Task: estimate the r²SCAN+rVV10 result for a single tungsten adatom at an A-type step, with its square microfacet, on Os(0001).
Answer: energy at the step's foot relative to the terrace -1.676 eV

Q: What does RPBE give for an isolated Zr atom adsorbed at the B-type ledge of Al(111) (triangular microfacet geometry) (remark: the adatom is metastable, as it's lower once it enters or rearranges the surface)?
A: The energy at the step's foot relative to the terrace is -1.072 eV.

Q: What does RPBE give for an isolated Au atom adsorbed at the B-type ledge of Mg(0001) (triangular microfacet geometry) (remark: the adatom is metastable, as it's lower once it enters or rearranges the surface)?
A: The energy at the step's foot relative to the terrace is -0.610 eV.

Task: estimate the RPBE result for a stepped Mo(110) surface with a single Hf adatom at a close-packed step.
Answer: energy at the step's foot relative to the terrace -0.930 eV

Q: What does r²SCAN+rVV10 give for a single Zn adatom at an A step (with a square microfacet) of Ru(0001) (remark: the slab's magnetism may be an artefact)?
A: The energy at the step's foot relative to the terrace is -0.894 eV.

Task: estimate the RPBE result for a single iron adatom at an A-type step, with its square microfacet, on Rh(111).
Answer: energy at the step's foot relative to the terrace -0.850 eV

Task: estimate the RPBE result for a single tin adatom at an A-type step, with its square microfacet, on Ir(111).
Answer: energy at the step's foot relative to the terrace -0.942 eV

Q: What does RPBE give for an isolated Cu atom adsorbed at the B-type ledge of Ni(111) (triangular microfacet geometry)?
A: The energy at the step's foot relative to the terrace is -0.517 eV.